cubic perovskite CsYbF3 in Pm-3m, #221, valence-band holes; HSE06 + spin-orbit coupling (remark: The holes are so heavy that they may hop rather than move in bands, which the calculation assumes); Seebeck coefficient at 300 K (doping 1e+20 per cm³) 477 μV/K; Seebeck coefficient at 300 K (doping 1e+21 per cm³) 282 μV/K
RbHfF5 in Cmce, Nb on Hf's site, in the growth that favours it most; r2SCAN with HSE06 band edges; formation energy with Fermi level in mid gap -0.57 eV
monoclinic Sm5DyN6 in C2/m, #12; r2SCAN; energy above hull 6 meV/atom
BaNiN in P4/mmm; r2SCAN; energy above hull 12 meV/atom